First-principles data

formula, theory, remark, result
the gas-phase reaction Zn(NMe2)2 + H2S → Zn(NMe2)(SH) + HNMe2, CCSD(T)//PBE0-D3(BJ), not checked against measurements; the reactants first form a complex; the barrier from the reactants' complex may be much higher, "enthalpy of activation at 298 K (one step, relative to separated reactants) -13.6 kJ mol⁻¹"
gas-phase reaction Cu(NEtMe) → Cu(NHMe) + C2H4, PBE0-D3(BJ), not checked against measurements, "one-step enthalpy of the transition state relative to the reactants at 298 K 208.5 kJ mol⁻¹; Δ‡S (one step, 298 K, 1 bar) -6 J/(mol K)"